{"formula": "Ga3Ir2Pd", "sg": "#123", "case": "+1.5% shear strain between [100] and [001]", "xc": "MACE-MPA-0 (machine-learned potential)", "lowest optical phonon at the zone centre (negative if imaginary) [cm⁻¹]": 38.99}
{"formula": "potassium nitrate-III", "xc": "LDA", "calculated band gap [eV]": 2.86}
{"formula": "MoRuTaW", "sg": "#216", "xc": "LDA", "volume [Å³ per atom]": 15.1}
{"formula": "3C-silicon carbide", "sg": "#216", "case": "+1% biaxial strain in the (111) plane", "xc": "HSE06", "calculated band gap [eV]": 2.25, "experimental value": "unstrained SiC (3C, F-43m): band gap = 2.2 eV (bulk)"}
{"formula": "AlBGa2P4", "sg": "#160", "xc": "GFN1-xTB (tight binding)", "volume [Å³ per atom]": 19.6}
{"formula": "C3V2Zr4", "sg": "#157", "xc": "optB88-vdW", "energy of formation [eV per atom]": -0.50}
{"formula": "Ni5PdSn2", "sg": "#139", "xc": "GGA-PBEsol", "longitudinal speed of sound in a polycrystal [km/s]": 5.444, "transverse speed of sound in a polycrystal [km/s]": 2.878, "elastic Debye temperature [K]": 406.9}
{"formula": "Ge3C", "sg": "R-3m", "xc": "HISS", "calculated band gap [eV]": 0.00}
{"formula": "Cl3CsIn", "sg": "#225", "xc": "SevenNet-0 (machine-learned potential)", "volume [Å³ per atom]": 35.1}
{"formula": "ordered Cs0.5Rb1.5Te0.5Se0.5", "sg": "#24", "xc": "r²SCAN+D3(BJ)-ATM", "static permittivity": 5.7}
{"formula": "GdInRh2", "sg": "#139", "xc": "GGA-PBEsol", "density of states within about 0.4 eV of the Fermi level [states/eV per atom]": 0.459, "spin polarisation near the Fermi level [%]": 1.97, "highest zone-centre vibration of the computed cell [cm⁻¹]": 173.8, "largest spin moment on one atom [μB]": 6.975}
{"formula": "La2MgO6Si", "sg": "#148", "xc": "HSE06", "calculated smallest direct gap [eV]": 5.616, "hole mass (harmonic mean over directions) [m_e]": 1.709}
{"formula": "ordered Zr0.5Ti0.5Te2", "sg": "#10", "case": "at 1.5 GPa", "xc": "HSE06+D3(BJ)", "volume [Å³ per atom]": 25.2}
{"formula": "InLuOY2", "sg": "#123", "xc": "LDA", "density of states within about 0.2 eV of the Fermi level [states/eV per atom]": 0.542}
{"formula": "Cd3SnZn2", "sg": "#123", "xc": "PET-MAD-S 1.6 (machine-learned potential)", "remark": "without LO-TO splitting", "top optical phonon [cm⁻¹]": 144}
{"formula": "Pb4SnTe5", "sg": "#166", "case": "-3% biaxial strain in the (0001) plane", "xc": "r²SCAN+rVV10", "remark": "doubtful: the gap is so narrow that the bands may be crossed or inverted", "calculated band gap [eV]": 0.12, "experimental value": "Pb0.8Sn0.2Te (alloy, Fm-3m): band gap = 0.21 eV (300 K, p-type, electrolyte contact, near-surface region, capacitance-voltage extrapolation)"}